PuCd$_3$ [Pm-3m, #221] | HSE03 (remark: not the ground state) | calculated band gap: 0.00 eV
Fe$_5$PtPd$_4$ [Cmmm, #65] | PBEsol+DMFT | calculated band gap: 0.00 eV